First-principles data

Task: estimate the transition-state theory on r2SCAN+rVV10 result for one He atom in porous organosilicate glass (SiCOH) with a CH3:Si ratio of 2:3 (Si₂₇C₁₈O₄₅H₅₄ model) (at the limiting aperture of a single model cell, centered 2.95 Å from the closest atom of the undeformed glass, with a nearest contact of 2.98 Å from diffusant He to network H) (remark: not checked against measurements; the glass is a bond-switching model; may be far too high, as there is hardly a barrier; the top is approximate, as no saddle converged; uncertain by an order of magnitude or more; a real film may be far more permeable).
Answer: log10 of the permeability in mol/(m s Pa) (that cell's, dilute gas, 25 °C) -11.8, log10 of the permeability in mol/(m s Pa) (that cell's, dilute gas, 200 °C) -11.8 and log10 of the permeability in mol/(m s Pa) (that cell's, dilute gas, 400 °C) -11.8

Task: estimate the transition-state theory on r2SCAN+rVV10 result for one HF molecule in SiO₂ (amorphous, low density) (at one supercell's bottleneck, ringed by 11 Si and 11 O atoms and centred 2.77 Å from the nearest atom of the empty host, with a closest H–O contact of 1.93 Å) (remark: not checked against measurements; the glass is a bond-switching model; one of the path's saddles is unconfirmed, so the barrier may be too low; a lower path may be missing; uncertain by an order of magnitude or more; a real film may be far more permeable).
Answer: log10 of the permeability in mol/(m s Pa) (that cell's, dilute gas, 200 °C) -12.2, log10 of the permeability in mol/(m s Pa) (that cell's, dilute gas, 400 °C) -12.7 and log10 of the permeability in mol/(m s Pa) (that cell's, dilute gas, 900 °C) -13.1